First-principles data

At the DFT (PBEsol) level, Br incorporated on the Se sublattice in Cd₃MgSeTe₃ (Amm2, orthorhombic) (substituted fraction x = 1/4) shows a substitutional energy of 0.56 eV.

At the HSE06 hybrid DFT level, Zn incorporated on the Ga sublattice in Al₄GaAs₂Sb₃ (I4̄m2, tetragonal) (substituted fraction x = 1/5) shows a substitutional energy of 0.84 eV.